Computed values

transition-state theory on rev-vdW-DF2//r²SCAN+rVV10 run on clean Ru(0001) surface, reaction Ru(PhEt)(Et-chd) → Ru(PhEt)* + Et-chd* (Ru(PhEt)(Et-chd) = (1-ethyl-1,4-cyclohexadiene)(ethylbenzene)ruthenium) at a full inhibitor layer of butanal (bound by butanal → C4H7O* + ½ H2; 3.8 per nm²), less one molecule per cell,, cell footprint 1.57 nm², gas pressure set to 10 Pa (remark: not checked against measurements; a by-product's leaving isn't counted; a spectator ligand has slipped on or left its metal; from a constrained structure, not a true saddle; the inhibitors move aside, over an unknown barrier; with estimated vibrations) finished: log10(r_net / s⁻¹) per site at 150 °C, competing reactions neglected = -14.5, log10(r_net / s⁻¹) per site at 250 °C, competing reactions neglected = -11.8, log10(r_net / s⁻¹) per site at 350 °C, competing reactions neglected = -9.9
transition-state theory on HSE06-D3(BJ)//r²SCAN+rVV10 run on amorphous HfO2 film surface with an areal OH density of 6.7/nm², reaction O-H* + Ru(PhEt)(Et-chd) → O-Ru(PhEt)(Et-chd·H)* (Ru(PhEt)(Et-chd) = (1-ethyl-1,4-cyclohexadiene)(ethylbenzene)ruthenium), cell footprint 1.19 nm², gas pressure set to 10 Pa (remark: r2SCAN+rVV10 missed its lab check on sticking probabilities; a lower path may exist; a structure isn't fully relaxed; crowded by its periodic images; one patch of a glass that a learned potential made; the product can fall back, so it assumes a further step that takes 1 s) finished: log10(r_net / s⁻¹) per site at 150 °C, competing reactions neglected = -10.6, log10(r_net / s⁻¹) per site at 250 °C, competing reactions neglected = -9.2, log10(r_net / s⁻¹) per site at 350 °C, competing reactions neglected = -10.1, log10(r_net / s⁻¹) per site at 450 °C, competing reactions neglected = -11.0
transition-state theory on ωB97M-V//r²SCAN+rVV10 run on amorphous SiO2 with 4.1 OH per nm², reaction O-H* + Hf(NMe2)4 → O-Hf(NMe2)3* + HNMe2 (Hf(NMe2)4 = tetrakis(dimethylamido)hafnium) at a full inhibitor layer of (3-aminopropyl)triethoxysilane (bound by APTES + H* → SiC7H18NO2* + C2H6O; 1.4 per nm²), less one molecule per cell,, 1.45 nm² cell, gas at 10 Pa (remark: not checked against measurements; from a constrained structure, not a true saddle; one patch of a glass that a learned potential made; the slab has a lower form; with estimated vibrations) finished: log10(r_net / s⁻¹) per site at 150 °C, competing reactions neglected = 4.1, log10(r_net / s⁻¹) per site at 250 °C, competing reactions neglected = 4.0, log10(r_net / s⁻¹) per site at 350 °C, competing reactions neglected = 3.4
transition-state theory on rev-vdW-DF2//r²SCAN+rVV10 run on amorphous Si3N4 with 4.3 NH2 and 4.3 NH per nm², reaction [C5HF6O2]* + HfCl4 → Cl* + [C5HF6O2]HfCl3 at a full inhibitor layer of hexafluoroacetylacetone (enol) (bound by Hhfac + NH2* → C5HO2F6* + NH3; 1.7 per nm²), 1.16 nm² cell, gas at 10 Pa (remark: not checked against measurements; its edge-sharing tetrahedra may be unusually reactive; one patch of a glass that a learned potential made; the slab has a lower form; with estimated vibrations) finished: log10(r_net / s⁻¹) per site at 150 °C, competing reactions neglected = -13.7, log10(r_net / s⁻¹) per site at 250 °C, competing reactions neglected = -11.3, log10(r_net / s⁻¹) per site at 350 °C, competing reactions neglected = -9.6